First-principles data

crystal; space group; system; functional; cleavage energy [J/m2]
monoclinic Ga2 Se5; C2/m; free-standing 2D crystal, 1-layer; LDA; 0.21